DFT results

1. SrPdZnGa (R3m): rMS-RPBEl near-Fermi-level density of states (DOS, window half-width ≈ 0.4 eV) 0.448 states/eV per atom
2. hexagonal-diamond Ge: evGW0@r2SCAN calculated largest energy gap near the Fermi level 0.334 eV, calculated energy separation between the highest filled and lowest empty states 0.334 eV
3. CdZn2STe2 (I-4m2): PET-OMAD-S (machine-learned potential) bulk elastic modulus 52 GPa
4. orthorhombic W2C, substitutional vanadium impurity at the tungsten site, substituted fraction x = 1/16: r2SCAN near-Fermi-level density of states (DOS, window half-width ≈ 0.4 eV) 0.463 states/eV per atom
5. InBi4Te7 (P-3m1), substitutional tungsten impurity at the bismuth site (site 1 of 2), W doping level: 25%: WC near-Fermi-level density of states (DOS, window half-width ≈ 0.4 eV) 0.461 states/eV per atom
6. Mg6AuGa, slab model of the (100) surface, thickness ≈ 7 Å, indexed as {110} in the underlying tetragonal cell, Li substituted for the outermost Mg: r2SCAN vacuum work function 3.27 eV
7. AlB2N3 (Pm), neutral Al vacancy (site 1 of 2), 48-atom cell, from the pure elements: AM05 (remark: doubtful: it includes the strain energy of another functional's geometry) E_form 7.06 eV
8. K3NbSe2Te2 (Fmm2): PET-OMat-S (machine-learned potential) (remark: without LO-TO splitting) highest Γ-point phonon frequency 310 cm-1
9. Au3InGaSb (P2_1/m): MACE-MPA-0 (machine-learned potential) Hill-averaged shear modulus G_H 13.47 GPa, polycrystalline Young's modulus (Hill) 37.99 GPa, Voigt-Reuss-Hill Poisson ratio ν_VRH 0.410, polycrystalline longitudinal elastic wave velocity v_l 2.753 km s⁻¹, transverse elastic wave velocity in the polycrystal 1.076 km s⁻¹, elastic-constant Debye temperature T_D 130.9 K
10. MgLiCuSiSTe3 (P1): LDA cell volume per atom 25.0 Å3/atom
11. Pd2Ni2AgIn5 (P3m1): r2SCAN near-Fermi-level density of states (DOS, window half-width ≈ 0.2 eV) 0.409 states/eV per atom
12. wurtzite-stannite Cu2CdSiSe4, substitutional tellurium impurity at the copper site, substituted fraction x = 1/8: r2SCAN total magnetic moment per cell 1 μ_B, maximum local spin moment 0.269 μ_B
13. ordered In0.25Al0.75As0.75Sb0.25 (Cm): mBEEF electron effective mass m* 0.11 m_0
14. ThNAt (P4/nmm), 2D sheet, layer number N = 1: r2SCAN+D3(BJ) cleavage energy E_cl 0.29 J m-2
15. LaScNi2Ga2 (10-10) (P-3m1), 11.0 Å thick film: PBEsol γ_surf 1.78 J m-2
16. Rh2CuAl (110) (Fm-3m), 6.3 Å thick film: HSE06 (remark: doubtful: it includes the strain energy of another functional's geometry) γ_surf 2.05 J m-2